First-principles data

Mn substituting for Cu at the Σ5 (310)[001] symmetric tilt grain boundary in θ-CuAl2 (1.1 solute atoms/nm²) was studied in r2SCAN + Landauer transport (remark: this method missed its lab check on pure metals' clean boundaries; may include another fault beside the boundary; the solute hardly binds there; the solute's site lies off the boundary plane; the functionals differ widely on the added resistance; what a magnetic solute adds depends strongly on the functional; the functionals differ on the solute's moment; may not be converged), where its RA_↑ equals 1.05 fΩ m² and its RA_↓ equals 1.38 fΩ m².

Within LDA + Landauer transport, Co solute at the fcc Cu Σ3 (112)[1-10] STGB (substitutional at Cu site, 1.6 solute atoms/nm²) (remark: the same calculation in r2SCAN missed its lab check on pure metals' clean boundaries; the solute hardly binds there; the solute's site lies off the boundary plane; the functionals differ widely on the added resistance; what a magnetic solute adds depends strongly on the functional; may not be converged) is found to have a RA_↑ of 0.236 fΩ m² and a RA_↓ of 0.711 fΩ m².